Calculated properties

When HoMgPS (Pnma) (spin-paired calculation) is calculated with r²SCAN+rVV10 (remark: 4f levels left out), the calculated energy band gap is 1.45 eV.